Computed values

- low-density a-InGaZnO4 model with ρ = 5.24 g·cm⁻³, O atom (neighbours Zn at 1.92 Å (which has 4 O), In at 2.07 Å (4 O), In at 2.12 Å (4 O); 1.87 Å from the defect) at an O vacancy (charge +2; the missing O was bonded to 1 In, 1 Ga and 1 Zn; nearest metals Zn at 1.8 Å, In at 2.3 Å, Ga at 2.5 Å, Ga at 3.5 Å and In at 4.0 Å): HSE06 on r2SCAN geometries (remark: such values missed their lab check; a learned potential made the glass; includes a lasting rearrangement of the glass) ¹⁷O QCC (C_Q) 6.59 MHz, EFG asymmetry parameter η 0.12
- amorphous In-Ga-Zn-O (In:Ga:Zn = 2:3:1), O atom (bonded to 1 In and 2 Ga at 1.85 to 2.13 Å), sample 8, generated by quenching, no defect introduced: HSE06 on r2SCAN geometries (remark: such values missed their lab check; a learned potential made the glass) ¹⁷O QCC (C_Q) 5.48 MHz
- non-crystalline In-Zn oxide of metal composition In:Zn = 2:1, O atom (bonded to 1 In and 3 Zn; to 2 In and 2 Zn without the defect; 2.52 Å from the defect) at an O vacancy (charge +2; the missing O was bonded to 2 In and 2 Zn; nearest metals Zn at 2.0 Å, In at 2.2 Å, Zn at 2.3 Å, In at 2.4 Å and In at 3.6 Å): r²SCAN (remark: such values missed their lab check; a learned potential made the glass; includes a lasting rearrangement of the glass; the sign means little, as η is near 1) ¹⁷O QCC (C_Q) 3.45 MHz, EFG asymmetry parameter η 0.98
- amorphous In-Ga-Zn-O (In:Ga:Zn = 5:1:6), O atom (bonded to 3 In at 2.03 to 2.24 Å), sample 6, generated by quenching, no defect introduced: HSE06 on r2SCAN geometries (remark: such values missed their lab check; a learned potential made the glass) ¹⁷O QCC (C_Q) 4.83 MHz